rSCAN gives Ni3ZnC (Pm-3m) an average DOS within approximately ±0.2 eV of the Fermi level of 0.797 states/eV per atom.
DFT-r2SCAN gives InGaNAs (R3m, no. 160) (-1.2% biaxial strain parallel to (0001)) an average DOS within approximately ±0.2 eV of the Fermi level of 0.242 states/eV per atom, a strain energy of 2.365 meV per atom and an average in-plane stress (tensile positive) of -1.532 GPa.